DFT results

amorphous Ga-Zn mixed oxide with a molar Ga-to-Zn ratio of 1:5, Zn atom (bonded to 4 O at 1.92 to 2.26 Å), defect-free, melt-quenched sample 6 / LAK on r²SCAN geometries (remark: such values missed their lab check; a learned potential made the glass) / ⁶⁷Zn NMR quadrupolar coupling parameter C_Q: 34.2 MHz
amorphous Ga-Zn mixed oxide with a molar Ga-to-Zn ratio of 1:1, Zn atom (bonded to 4 O; 3.94 Å from the defect) at interstitial H (charge -1; as H on metal; nearest metals Zn at 1.6 Å, Zn at 2.0 Å, Zn at 3.2 Å, Ga at 3.2 Å and Zn at 3.5 Å) / LAK on r²SCAN geometries (remark: such values missed their lab check; a learned potential made the glass; usually not the lowest form at this charge) / ⁶⁷Zn NMR quadrupolar coupling parameter C_Q: 19.5 MHz